First-principles data

Task: estimate the HSE06 result for a tetragonal GeSi2(110) slab in I41/amd, no. 141 (12.4 Å layer with hydrogen surface passivation).
Answer: calculated electronic band gap 1.68 eV

Task: estimate the AM05 result for ZrTaCo4 in F-43m.
Answer: average DOS within approximately ±0.4 eV of the Fermi level 1.435 states/eV per atom, spin polarisation in the vicinity of the Fermi level -18.57 % and largest single-site spin moment (m_max) 0.501 Bohr magnetons